LaRhNiGa2 (P4/nmm), neutral gallium monovacancy (5-fold site), 30-atom cell; r2SCAN; average nearest-neighbor outward relaxation at the defect site -0.524 Å; largest displacement of a host atom 1.821 Å